First-principles data

Formula, Case, Functional, Result
OH-terminated α-cristobalite SiO2(101) bearing 4.9 single Si–OH groups per square nanometer, "N atom (in a molecule with no bond to the surface; bonded to 2 H and N; accepting an H bond from O) of intact adsorbed tBuNHNH2, adsorbate coverage of 0.61 per nm²", r2SCAN on r2SCAN+rVV10 geometries, "Bader charge of N (ground state) -0.82 e; Bader charge of N (with the core hole, counting its charge) -0.94 e; adsorbate's gain of Bader electrons with the core hole (which overstates the charge transfer) 0.12"
AlN, "Ga_{Al}–Hf_{Al} complex, charge -1, atom: N with 3 Al at 1.79 to 1.95 Å and 1 Hf at 2.02 Å, 2.0 Å from the defect", DFT (r2SCAN), Bader charge of N (ground state) -2.20 e; change in the Bader charge of N (from the perfect crystal) 0.21 e
GaN, "Al_{Ga}–Sn_{Ga} complex, charge +1, atom: N with 1 Al at 1.91 Å, 2 Ga at 1.98 Å and 1 Sn at 2.05 Å, 1.9 Å from the defect", DFT (r2SCAN), Bader charge of N (ground state) -1.77 e; change in the Bader charge of N (from the perfect crystal) -0.16 e